Simulation summary

Ag3Br2Cl6Mo (space group C2/m) | r²SCAN+U+rVV10 | average QTAIM charge of Ag: 0.71 e | average QTAIM charge of Mo: 1.81 e | average QTAIM charge of Br: -0.31 e | average QTAIM charge of Cl: -0.55 e
InNiRhZn (space group F-43m) | r²SCAN | average QTAIM charge of Ni: -0.17 e | average QTAIM charge of Rh: -0.75 e | average QTAIM charge of Zn: 0.36 e | average QTAIM charge of In: 0.57 e